r2SCAN+rVV10 run on amorphous Y2Si2O7, one He atom, at one cell's lowest site, centred 2.57 Å from the nearest atom of the undisturbed glass, closest contact He to O 2.59 Å, at rest (remark: a learned potential made the glass) finished: harmonic wavenumber of the guest with the glass held still (highest mode) = 270 cm-1, harmonic wavenumber of the guest with the glass held still (2nd highest mode) = 210 cm-1, harmonic wavenumber of the guest with the glass held still (3rd highest mode) = 140 cm-1